{"compound": "molybdenum dioxide", "space_group": "P6_3/mmc, no. 194", "lab value": "MoO2 (P21/c): formation enthalpy = -588.9 kJ/mol, or -2.035 eV/atom (298 K)", "method": "r2SCAN+rVV10", "formation energy per atom [eV atom⁻¹]": -2.07}
{"compound": "Mg3IrO5", "space_group": "C2/m", "method": "r2SCAN", "mean atomic volume [Å³ per atom]": 10.3}